formula	symmetry	case	method	remark	result
Y4GaInN6	C2/m	-	HSE	-	calculated band-gap energy 2.20 eV
rhombohedral Pb<sub>3</sub>Sc<sub>4</sub>O<sub>9</sub>	R3, no. 146	-	SevenNet-0+D3(BJ) (machine-learned potential)	-	V/N 13.9 Å³ per atom
NiSe2	P-3m1	-	rev-vdW-DF2	-	D(E) averaged from about 0.2 eV below to about 0.2 eV above E<sub>F</sub> 0.487 states/eV per atom; mean carrier speed at the Fermi energy 5.150 10⁵ m/s
orthorhombic In<sub>3</sub>GaP<sub>4</sub>	Amm2, no. 38	biaxially strained by +2.25% in the (001) plane	DFT-LDA	doubtful: the gap is so narrow that the bands may be inverted	CBM effective mass 0.03 m_e
cubic Mn<sub>2</sub>Co<sub>21</sub>B<sub>6</sub>	Fm-3m, no. 225	biaxially strained by +0.75% in the (001) plane	GGA-PBEsol	-	mass density 8.589 g cm⁻³; avg. NN distance r<sub>NN</sub> 2.084 Å; d<sub>min</sub>(Mn–first shell) 2.326 Å; longest center-to-vertex distance in the Mn coordination polyhedron 2.326 Å; out-of-plane strain ε<sub>⊥</sub> for the (001) orientation -0.655 %
rhombohedral MgMnPd<sub>2</sub>	R-3m, no. 166	-	r²SCAN	-	total magnetic moment per atom 0.00 Bohr magnetons per atom
tetragonal Mn<sub>2</sub>Ni<sub>9</sub>Sb	P4/mmm, no. 123	-	r²SCAN	doubtful: it includes the strain energy of another functional's geometry	formation enthalpy -0.17 eV per atom
hexagonal MoGa<sub>2</sub>	P6<sub>2</sub>22, no. 180	biaxially strained by +1.5% in the (0001) plane	r²SCAN	-	V/N 18.3 Å³ per atom
rhombohedral AuCuO<sub>2</sub>	R-3m, no. 166	-	GGA-PBEsol	-	mass density 8.668 g cm⁻³; avg. NN distance r<sub>NN</sub> 1.886 Å; a-axis lattice constant 3.479 Å; lattice parameter c 16.04 Å; mean distance d<sub>avg</sub> of the 6 nearest atoms from the Au site 2.197 Å
tetragonal K<sub>2</sub>GeBr<sub>6</sub>	I4/m, no. 87	at the lattice parameters of K<sub>2</sub>GeCl<sub>6</sub>	TPSSh	-	calculated band-gap energy 1.36 eV
tetragonal BaZrO<sub>3</sub> (BZO)	I4/mcm, no. 140	-	WC	-	CBM effective mass 0.48 m_e
tetragonal PbHgZnTe<sub>3</sub>	I4mm, no. 107	-	GGA-PBEsol	-	D(E) averaged from about 0.2 eV below to about 0.2 eV above E<sub>F</sub> 0.481 states/eV per atom
cubic Mg<sub>6</sub>TiO<sub>8</sub>	Fm-3m, no. 225	-	r²SCAN	-	median energy of optical excitations 10.01 eV
tetragonal Mn<sub>2</sub>RuGa	P4/mmm, no. 123	-	MS2	not the ground state	calculated band-gap energy 0.00 eV
Pd3Bi2Se2	C2/m	+0.75% uniaxial strain along [001]	r²SCAN	-	V/N 22.4 Å³ per atom
tetragonal Mo<sub>2</sub>CrRhN	P4/mmm, no. 123	-	GGA-PBEsol	-	V/N 12.4 Å³ per atom
triclinic Ga<sub>2</sub>Sb<sub>2</sub>Te<sub>5</sub>Se	P1, no. 1	-	r²SCAN	-	formation enthalpy -0.25 eV per atom
WMoS<sub>3</sub>Se	-	freestanding sheet, uniaxial ΔL/L<sub>0</sub> = -2% along the in-plane direction orthogonal to a shortest lattice vector	GW (G0W0@r2SCAN)	-	calculated band-gap energy 2.68 eV
Heusler Co<sub>2</sub>FeIn	Fm-3m, no. 225	-	GGA-PBEsol	-	D(E) averaged from about 0.2 eV below to about 0.2 eV above E<sub>F</sub> 0.343 states/eV per atom; mean carrier speed at the Fermi energy 5.547 10⁵ m/s; spin polarisation in the vicinity of the Fermi level 23.12 %; isotropic shear modulus μ (Hill approximation) 68.35 GPa; VRH-averaged elastic modulus E 182.6 GPa; elastic stiffness constant C<sub>11</sub> 237.3 GPa
MnPd8	I4/mmm	-1.5% biaxial strain in the (110) plane	r²SCAN	-	out-of-plane strain ε<sub>⊥</sub> for the (110) orientation 2.053 %
rhombohedral SrNiAgSi	R3m, no. 160	at the lattice parameters of SrNiCuSi	GGA-PBEsol	-	D(E) averaged from about 0.2 eV below to about 0.2 eV above E<sub>F</sub> 0.479 states/eV per atom; mean carrier speed at the Fermi energy 5.667 10⁵ m/s
tetragonal Ti<sub>3</sub>Co<sub>2</sub>Cu	P4/mmm, no. 123	shear strain of +2.25% between the [001] and [100] directions	DFT-LDA	-	D(E) averaged from about 0.2 eV below to about 0.2 eV above E<sub>F</sub> 1.219 states/eV per atom
orthorhombic PdCoNi<sub>6</sub>	Pmm2, no. 25	-	MACE-MPA-0 (machine-learned potential)	-	bulk modulus B<sub>0</sub> 201 GPa
triclinic C<sub>12</sub>H<sub>10</sub>CuN<sub>12</sub>	P-1, no. 2	biaxially strained by -0.75% in the (001) plane	r2SCAN+D3(BJ)	-	total magnetic moment per atom 0.03 Bohr magnetons per atom